tetragonal zinc diphosphide by AMSET without the carriers' screening of phonons (r2SCAN's bands fitted to HSE06's, with spin-orbit coupling) -> mobility of electrons at 600 K by AMSET 58 cm²/(V s), peak power factor with electrons at 600 K by AMSET 31.2 μW/(cm K²), Seebeck coefficient with 10¹⁹ electrons per cm³ at 600 K by AMSET -424 μV/K, peak figure of merit with electrons at 600 K for an assumed lattice 0.89, mobility of electrons at 600 K by AMSET along the second-best axis 63 cm²/(V s), rate at which polar phonons scatter electrons in the pure crystal at 600 K 31.0 per ps